Relaxed structures from a DFT study of the ligand transfer Cl* + Hdmae → dmae* + HCl (dmae = 2-dimethylaminoethoxide), which hands dmae to a top Hf atom (originally bonded to 4 O and 3 Cl) on chlorinated monoclinic HfO2(-111), with 9.2 Cl per nm²

They can include metastable forms and reference structures, such as a clean host or a free molecule. Learned potentials proposed many of the starting structures, and made any amorphous part.

A slab (C4Cl24H11Hf36NO61), relaxed in r2SCAN+rVV10 with the first 42 atoms held:
137
Lattice="11.8704 0 0 -4.9449 11.0328 0 0 0 30" pbc="T T F"
Cl 4.511 2.11 6
Cl -1.092 5.788 6.001
Cl 5.171 9.465 6
Cl -0.351 2.509 6.469
Cl 5.913 6.187 6.468
Cl 0.31 9.863 6.469
Cl 7.944 3.608 6.684
Cl 2.34 7.286 6.684
Cl -3.265 10.963 6.684
Cl 7.888 0.628 6.99
Cl 2.283 4.305 6.99
Cl -3.322 7.982 6.99
O 10.39 0.469 8.192
Hf 9.594 2.335 8.177
O 4.785 4.146 8.191
Hf 3.989 6.012 8.177
O -0.821 7.824 8.192
Hf -1.616 9.69 8.177
Hf 3.752 2.41 8.281
Hf -1.853 6.087 8.281
Hf 4.413 9.765 8.281
O 4.139 0.48 8.472
O -1.466 4.158 8.473
O 4.799 7.835 8.473
Hf 6.124 0.074 8.667
Hf 0.519 3.752 8.666
Hf 6.784 7.429 8.666
O 1.78 2.051 8.759
O 8.045 5.729 8.76
O 2.44 9.406 8.759
Hf 0.452 0.42 8.874
Hf 6.717 4.098 8.874
Hf 1.112 7.775 8.874
O 5.896 2.092 9.122
O 0.29 5.77 9.121
O 6.556 9.447 9.121
O -0.585 2.196 9.509
O 5.681 5.873 9.509
O 0.076 9.551 9.509
O 8.383 2.891 9.671
O 2.777 6.569 9.671
O -2.828 10.246 9.671
O 3.76 2.922 10.388
O -1.844 6.599 10.385
O 4.422 10.277 10.39
O 6.627 0.19 10.747
O 1.018 3.867 10.746
O 7.284 7.547 10.747
O 0.228 0.29 10.985
O 6.494 3.966 10.987
O 0.89 7.645 10.985
Hf 5.439 2.034 11.284
Hf -0.164 5.708 11.28
Hf 6.101 9.385 11.279
O 4.195 0.409 11.446
O -1.416 4.086 11.448
O 4.853 7.766 11.446
Hf -0.274 2.315 11.623
Hf 5.989 5.997 11.632
Hf 0.388 9.669 11.625
Hf 8.526 3.478 11.668
Hf 2.924 7.157 11.669
Hf -2.679 10.838 11.662
O 9.671 1.688 11.833
O 4.068 5.37 11.831
O -1.537 9.047 11.833
Hf 8.425 0.059 11.979
Hf 2.826 3.74 11.98
Hf -2.78 7.415 11.974
O 1.755 1.823 12.291
O 8.014 5.5 12.295
O 2.416 9.175 12.296
O 7.238 1.904 12.518
O 1.636 5.589 12.506
O -3.968 9.27 12.504
O 4.497 2.841 12.884
O -1.111 6.512 12.878
O 5.154 10.185 12.889
O -0.124 2.909 13.64
O 0.542 10.263 13.645
O 6.127 6.589 13.658
O -2.351 10.951 13.744
O 8.843 3.583 13.751
O 3.251 7.271 13.754
O 2.374 3.681 14.143
O -3.228 7.362 14.133
O 3.039 11.026 14.146
Hf 1.551 1.685 14.409
Hf 7.8 5.362 14.414
Hf 2.213 9.025 14.416
O 0.212 0.072 14.481
O 6.474 3.73 14.509
O 0.859 7.418 14.485
Hf -3.468 9.386 14.546
Hf 7.733 2.019 14.569
Hf 2.128 5.706 14.564
O 9.717 1.615 14.82
O 4.114 5.301 14.817
O -1.489 8.981 14.817
Hf 4.502 3.372 14.998
Hf -1.109 7.046 14.977
Hf 5.168 10.715 14.968
O 3.464 1.633 15.126
Hf -1.36 3.447 15.131
O -2.156 5.311 15.117
Hf -0.689 10.803 15.138
Hf 4.913 7.115 15.195
O 4.118 8.981 15.17
Cl 0.364 5.127 16.238
Cl 6.68 8.844 16.222
Cl 5.994 1.461 16.267
Cl 0.312 2.161 16.603
Cl 6.608 5.854 16.602
Cl 0.976 9.52 16.609
Cl 8.595 3.255 16.817
Cl 2.894 6.895 16.768
Cl -2.614 10.617 16.815
Cl 9.395 0.015 17.302
Cl 3.826 3.669 17.305
Cl -1.785 7.337 17.296
H 4.418 8.884 18.252
O 4.941 8.101 18.475
H 7.629 7.57 18.806
H 8.374 5.416 19.091
H 6.269 9.475 19.309
C 5.829 8.493 19.523
C 6.954 7.492 19.664
N 6.52 6.111 19.753
H 7.351 4.197 19.872
C 7.669 5.241 19.906
H 5.268 8.581 20.461
H 4.619 6.423 20.57
H 7.541 7.798 20.555
H 5.299 4.818 20.825
C 5.538 5.881 20.793
H 8.205 5.41 20.859
H 5.896 6.183 21.796

A slab (C4Cl24H11Hf36NO61), relaxed in r2SCAN+rVV10 with the first 42 atoms held:
137
Lattice="11.8704 0 0 -4.9449 11.0328 0 0 0 30" pbc="T T F"
Cl 4.511 2.11 6
Cl -1.092 5.788 6.001
Cl 5.171 9.465 6
Cl -0.351 2.509 6.469
Cl 5.913 6.187 6.468
Cl 0.31 9.863 6.469
Cl 7.944 3.608 6.684
Cl 2.34 7.286 6.684
Cl -3.265 10.963 6.684
Cl 7.888 0.628 6.99
Cl 2.283 4.305 6.99
Cl -3.322 7.982 6.99
O 10.39 0.469 8.192
Hf 9.594 2.335 8.177
O 4.785 4.146 8.191
Hf 3.989 6.012 8.177
O -0.821 7.824 8.192
Hf -1.616 9.69 8.177
Hf 3.752 2.41 8.281
Hf -1.853 6.087 8.281
Hf 4.413 9.765 8.281
O 4.139 0.48 8.472
O -1.466 4.158 8.473
O 4.799 7.835 8.473
Hf 6.124 0.074 8.667
Hf 0.519 3.752 8.666
Hf 6.784 7.429 8.666
O 1.78 2.051 8.759
O 8.045 5.729 8.76
O 2.44 9.406 8.759
Hf 0.452 0.42 8.874
Hf 6.717 4.098 8.874
Hf 1.112 7.775 8.874
O 5.896 2.092 9.122
O 0.29 5.77 9.121
O 6.556 9.447 9.121
O -0.585 2.196 9.509
O 5.681 5.873 9.509
O 0.076 9.551 9.509
O 8.383 2.891 9.671
O 2.777 6.569 9.671
O -2.828 10.246 9.671
O 3.765 2.923 10.385
O -1.843 6.605 10.372
O 4.422 10.274 10.391
O 6.634 0.188 10.747
O 1.014 3.864 10.74
O 7.277 7.55 10.751
O 0.227 0.293 10.981
O 6.492 3.966 10.992
O 0.89 7.649 10.985
Hf 5.447 2.035 11.283
Hf -0.166 5.706 11.27
Hf 6.104 9.387 11.275
O 4.202 0.411 11.436
O -1.422 4.085 11.439
O 4.856 7.765 11.457
Hf -0.279 2.314 11.619
Hf 0.394 9.668 11.63
Hf -2.672 10.85 11.649
Hf 8.523 3.476 11.662
Hf 5.977 6.011 11.671
Hf 2.924 7.163 11.679
O 9.668 1.685 11.826
O -1.532 9.051 11.837
O 4.065 5.369 11.858
Hf 8.427 0.052 11.983
Hf 2.823 3.738 11.965
Hf -2.778 7.42 11.955
O 1.758 1.83 12.279
O 8.004 5.51 12.28
O 2.424 9.171 12.303
O 7.239 1.894 12.524
O 1.63 5.589 12.479
O -3.959 9.283 12.481
O 4.504 2.843 12.886
O -1.126 6.494 12.862
O 5.155 10.176 12.889
O -0.116 2.916 13.631
O 0.552 10.272 13.641
O 8.837 3.579 13.744
O 6.09 6.56 13.746
O -2.33 10.976 13.729
O 3.254 7.26 13.772
O 2.399 3.698 14.121
O -3.216 7.373 14.106
O 3.046 11.005 14.161
O 0.225 0.085 14.449
Hf 1.552 1.696 14.399
Hf 7.793 5.37 14.384
O 0.824 7.433 14.422
Hf 2.22 9.008 14.427
O 6.473 3.729 14.518
Hf 2.111 5.718 14.525
Hf -3.446 9.402 14.504
Hf 7.737 2.007 14.566
O 9.722 1.598 14.789
O -1.482 8.992 14.819
Hf 4.499 3.384 14.987
O 4.084 5.318 14.977
Hf -1.125 7.048 14.954
Hf 5.184 10.702 14.96
O 3.458 1.655 15.14
Hf -1.375 3.444 15.114
O -2.178 5.311 15.123
Hf -0.685 10.822 15.127
O 4.136 8.956 15.212
Hf 4.904 7.102 15.413
Cl 0.334 5.076 16.169
Cl 6.776 8.866 16.19
Cl 5.993 1.481 16.263
Cl 0.313 2.142 16.589
Cl 6.811 5.82 16.619
Cl 0.966 9.565 16.602
Cl 2.594 6.935 16.703
Cl 8.645 3.18 16.839
Cl -2.579 10.635 16.82
Cl -1.686 7.338 17.307
Cl 4.535 11.009 17.305
Cl 3.865 3.639 17.36
O 4.993 7.628 17.713
H 4.449 8.415 18.037
H 4.889 5.755 18.607
C 5.034 6.796 18.892
H 6.02 6.911 19.349
H 1.695 8.636 19.397
H 2.971 6.803 19.504
N 3.769 8.71 19.655
H 2.365 10.249 19.68
C 3.908 7.268 19.813
C 2.435 9.199 19.966
H 5.788 9.154 20.033
H 4.679 10.514 20.176
C 4.795 9.451 20.378
H 4.114 6.964 20.849
H 2.199 9.108 21.038
H 4.732 9.28 21.463

A slab (C4Cl24H11Hf36NO61), relaxed in r2SCAN+rVV10 with the first 42 atoms held:
137
Lattice="11.8704 0 0 -4.9449 11.0328 0 0 0 30" pbc="T T F"
Cl 4.511 2.11 6
Cl -1.092 5.788 6.001
Cl 5.171 9.465 6
Cl -0.351 2.509 6.469
Cl 5.913 6.187 6.468
Cl 0.31 9.863 6.469
Cl 7.944 3.608 6.684
Cl 2.34 7.286 6.684
Cl -3.265 10.963 6.684
Cl 7.888 0.628 6.99
Cl 2.283 4.305 6.99
Cl -3.322 7.982 6.99
O 10.39 0.469 8.192
Hf 9.594 2.335 8.177
O 4.785 4.146 8.191
Hf 3.989 6.012 8.177
O -0.821 7.824 8.192
Hf -1.616 9.69 8.177
Hf 3.752 2.41 8.281
Hf -1.853 6.087 8.281
Hf 4.413 9.765 8.281
O 4.139 0.48 8.472
O -1.466 4.158 8.473
O 4.799 7.835 8.473
Hf 6.124 0.074 8.667
Hf 0.519 3.752 8.666
Hf 6.784 7.429 8.666
O 1.78 2.051 8.759
O 8.045 5.729 8.76
O 2.44 9.406 8.759
Hf 0.452 0.42 8.874
Hf 6.717 4.098 8.874
Hf 1.112 7.775 8.874
O 5.896 2.092 9.122
O 0.29 5.77 9.121
O 6.556 9.447 9.121
O -0.585 2.196 9.509
O 5.681 5.873 9.509
O 0.076 9.551 9.509
O 8.383 2.891 9.671
O 2.777 6.569 9.671
O -2.828 10.246 9.671
O 3.76 2.921 10.388
O -1.843 6.599 10.387
O 4.42 10.277 10.388
O 6.625 0.19 10.747
O 1.019 3.868 10.747
O 7.283 7.547 10.747
O 0.229 0.29 10.985
O 6.494 3.966 10.986
O 0.89 7.645 10.986
Hf 5.439 2.033 11.284
Hf -0.165 5.709 11.283
Hf 6.098 9.387 11.281
O 4.193 0.409 11.449
O -1.414 4.087 11.449
O 4.851 7.765 11.448
Hf -0.273 2.315 11.623
Hf 5.99 5.995 11.627
Hf 0.387 9.67 11.624
Hf 8.527 3.477 11.666
Hf 2.923 7.155 11.669
Hf -2.681 10.835 11.665
O 9.672 1.69 11.829
O 4.066 5.369 11.83
O -1.538 9.047 11.831
Hf 8.428 0.061 11.981
Hf 2.824 3.739 11.98
Hf -2.781 7.417 11.977
O 1.755 1.821 12.294
O 8.019 5.499 12.289
O 2.415 9.175 12.297
O 7.239 1.907 12.516
O 1.634 5.587 12.515
O -3.971 9.267 12.511
O 4.496 2.841 12.884
O -1.109 6.518 12.883
O 5.155 10.193 12.884
O -0.121 2.91 13.641
O 6.134 6.582 13.647
O 0.535 10.259 13.645
O 8.845 3.586 13.749
O -2.36 10.944 13.75
O 3.244 7.265 13.754
O 7.977 -0.001 14.146
O 2.374 3.68 14.145
O -3.231 7.358 14.138
Hf 1.549 1.68 14.411
Hf 7.809 5.358 14.406
Hf 2.208 9.03 14.414
O 0.209 0.066 14.497
O 6.474 3.731 14.505
O 0.864 7.414 14.502
Hf 7.734 2.022 14.57
Hf 2.129 5.702 14.571
Hf -3.478 9.38 14.56
O 9.718 1.621 14.805
O 4.114 5.3 14.819
O -1.497 8.977 14.822
Hf 4.502 3.369 14.99
Hf -1.108 7.045 14.985
Hf 5.162 10.721 14.983
O 3.462 1.629 15.123
Hf -1.355 3.445 15.134
O -2.147 5.308 15.118
O 4.117 8.984 15.134
Hf -0.694 10.799 15.14
Hf 4.913 7.122 15.166
Cl 6.649 8.824 16.235
Cl 5.989 1.464 16.266
Cl 0.374 5.142 16.259
Cl 0.318 2.17 16.603
Cl 6.612 5.847 16.586
Cl 0.973 9.521 16.61
Cl 8.596 3.252 16.816
Cl 2.956 6.923 16.799
Cl -2.626 10.612 16.817
Cl 9.416 0.002 17.29
Cl 3.801 3.663 17.295
Cl -1.812 7.335 17.302
H 7.503 7.953 18.827
H 6.498 9.379 19.104
H 4.78 5.614 19.341
N 5.501 7.574 19.261
H 6.548 5.757 19.376
H 4.217 9.219 19.441
C 6.71 8.366 19.467
H 3.435 7.634 19.553
C 5.616 6.199 19.732
C 4.322 8.206 19.833
H -3.135 7.2 20.718
H 5.617 6.123 20.828
H 4.348 8.251 20.934
C 7.274 8.471 20.885
H -3.948 9.356 20.939
O 7.979 7.307 21.302
H 6.474 8.609 21.615

A slab (C4Cl23H10Hf36NO61), relaxed in r2SCAN+rVV10 with the first 42 atoms held:
135
Lattice="11.8704 0 0 -4.9449 11.0328 0 0 0 30" pbc="T T F"
Cl 4.511 2.11 6
Cl -1.092 5.788 6.001
Cl 5.171 9.465 6
Cl -0.351 2.509 6.469
Cl 5.913 6.187 6.468
Cl 0.31 9.863 6.469
Cl 7.944 3.608 6.684
Cl 2.34 7.286 6.684
Cl -3.265 10.963 6.684
Cl 7.888 0.628 6.99
Cl 2.283 4.305 6.99
Cl -3.322 7.982 6.99
O 10.39 0.469 8.192
Hf 9.594 2.335 8.177
O 4.785 4.146 8.191
Hf 3.989 6.012 8.177
O -0.821 7.824 8.192
Hf -1.616 9.69 8.177
Hf 3.752 2.41 8.281
Hf -1.853 6.087 8.281
Hf 4.413 9.765 8.281
O 4.139 0.48 8.472
O -1.466 4.158 8.473
O 4.799 7.835 8.473
Hf 6.124 0.074 8.667
Hf 0.519 3.752 8.666
Hf 6.784 7.429 8.666
O 1.78 2.051 8.759
O 8.045 5.729 8.76
O 2.44 9.406 8.759
Hf 0.452 0.42 8.874
Hf 6.717 4.098 8.874
Hf 1.112 7.775 8.874
O 5.896 2.092 9.122
O 0.29 5.77 9.121
O 6.556 9.447 9.121
O -0.585 2.196 9.509
O 5.681 5.873 9.509
O 0.076 9.551 9.509
O 8.383 2.891 9.671
O 2.777 6.569 9.671
O -2.828 10.246 9.671
O 3.762 2.918 10.385
O -1.842 6.604 10.376
O 4.419 10.276 10.39
O 6.63 0.188 10.748
O 1.016 3.865 10.743
O 7.28 7.55 10.748
O 0.229 0.292 10.983
O 6.495 3.968 10.991
O 0.889 7.649 10.984
Hf 5.446 2.036 11.277
Hf -0.161 5.708 11.275
Hf 6.102 9.387 11.273
O -1.418 4.087 11.441
O 4.202 0.41 11.453
O 4.859 7.766 11.451
Hf -0.279 2.314 11.617
Hf 0.396 9.665 11.632
Hf 8.524 3.479 11.663
Hf 5.977 6.011 11.673
Hf 2.925 7.164 11.674
Hf -2.673 10.84 11.654
O 9.667 1.689 11.825
O 4.065 5.367 11.845
O -1.533 9.047 11.835
Hf 8.421 0.055 11.983
Hf 2.816 3.748 11.966
Hf -2.783 7.418 11.957
O 1.761 1.823 12.285
O 8.006 5.512 12.286
O 2.426 9.169 12.306
O 7.238 1.9 12.525
O 1.635 5.597 12.491
O -3.969 9.272 12.494
O 4.513 2.862 12.875
O -1.126 6.5 12.866
O 5.156 10.19 12.884
O -0.105 2.925 13.628
O 0.553 10.252 13.647
O 8.838 3.592 13.744
O 6.084 6.548 13.737
O 3.289 7.252 13.746
O -2.354 10.938 13.731
O 2.404 3.697 14.116
O -3.227 7.367 14.121
O 3.041 11.014 14.156
Hf 1.555 1.688 14.394
Hf 7.795 5.372 14.392
O 0.834 7.43 14.428
Hf 2.24 8.982 14.44
O 0.219 0.078 14.469
O 6.48 3.729 14.524
Hf -3.469 9.388 14.526
Hf 7.74 2.014 14.571
Hf 2.151 5.733 14.556
O 9.729 1.623 14.763
O -1.498 8.98 14.831
Hf 4.503 3.356 14.948
Hf -1.109 7.046 14.949
Hf 5.171 10.72 14.944
O 4.115 5.284 14.999
O 3.482 1.616 15.055
Hf -1.36 3.453 15.109
O -2.152 5.314 15.125
Hf -0.682 10.795 15.117
O 4.149 8.98 15.194
Hf 4.869 7.099 15.4
Cl 0.399 5.133 16.212
O 2.803 7.032 16.188
Cl 6.699 8.859 16.224
Cl 5.975 1.493 16.273
Cl 0.293 2.163 16.586
Cl 6.771 5.848 16.621
Cl 0.998 9.552 16.604
Cl 8.632 3.227 16.82
Cl -2.605 10.648 16.806
Cl 9.364 0.088 17.251
Cl 3.589 3.486 17.263
Cl -1.692 7.343 17.313
C 2.445 6.954 17.582
H 1.406 7.264 17.7
H 2.529 5.914 17.905
H 3.302 8.872 18.001
N 4.744 7.392 18.284
C 3.349 7.85 18.378
H 4.406 5.299 18.51
H 5.478 9.358 18.584
H 6.651 8.052 18.888
C 4.894 6.121 19.02
C 5.609 8.359 18.986
H 5.95 5.884 19.121
H 3.017 7.857 19.428
H 4.469 6.231 20.027
H 5.351 8.372 20.053
